Calculated properties

optB88-vdW//rev-vdW-DF2 run on breakdown of CH2CCH already adsorbed on Al/Ru-terminated RuAl(110) into CH2C* and CH* (remark: not checked against measurements) finished: reaction energy (each species adsorbed separately) = -0.36 eV
rev-vdW-DF2 run on decomposition AlH2(CH3)* → AlH2* + CH3* on θ-CuAl2(101) with Al/Cu termination (remark: this method puts whole depositions too far uphill) finished: reaction energy (each species adsorbed separately) = 0.26 eV
HSE06-D3(BJ)//r²SCAN+rVV10 run on otherwise clean Ge(001)-2×1, reaction SnH2* → Sn* + H2(g) (elimination from an adsorbed fragment; the group's H leaves with one of its own H atoms) bridging neighbouring atoms of two dimers in one row (Ge and Ge), 2.56 nm² cell (remark: not checked against measurements; a state with two lone dangling bonds may have a lower, spin-polarized form; the surface rearranged as it relaxed) finished: reaction energy (to the separated products) = 0.31 eV, reaction energy (to the adsorbed products, before desorption) = 0.21 eV, desorption energy of the gaseous product = 0.10 eV
RPBE//rev-vdW-DF2 run on surface reaction cyclo[CH2CH2CH2CH2CH2CH2CHCH]* -> cyclo[CH2CH2CH2CHCH2CH2CHCH]* + H* on the (001) face of η2-CuAl, Al/Cu-terminated, in the b < c < a setting (remark: not checked against measurements) finished: reaction energy (each species adsorbed separately) = 0.85 eV
optB88-vdW//rev-vdW-DF2 run on dissociation step *Ir(CH2CHCH2)(CO)2 → *Ir(CH2CHCH2)(CO) + *CO on the (100) facet of Ir (remark: this method puts whole depositions too far uphill) finished: reaction energy (each species adsorbed separately) = -0.48 eV
r²SCAN+rVV10//rev-vdW-DF2 run on reaction Sc(MeCp)* → Sc(cyclo[C(CH2)CHCHCHCH])* + H* on Sc/Si-terminated ScSi(010) (axes c < a < b) (remark: this method puts whole depositions too far uphill) finished: reaction energy (each species adsorbed separately) = -0.36 eV
rev-vdW-DF2 run on the reaction SiH3OCH(CH3)2* → SiH2OCH(CH3)2* + H* on Si/Ti-terminated C54-TiSi2(131) (axes a < b < c) (remark: not checked against measurements) finished: reaction energy (each species adsorbed separately) = -0.53 eV
ωB97M-V//r²SCAN+rVV10 run on chlorinated α-Al2O3(0001), with 5.1 terminal Cl and 5.1 bridging OH per nm², reaction O-H* + ZrCp(NMe2)3 → O-Zr(C5H5)(NMe2)2* + HNMe2 (first ligand exchange), 1.37 nm² cell (remark: not checked against measurements) finished: reaction energy (from the separated reactants to the adsorbed products, before desorption) = 1.14 eV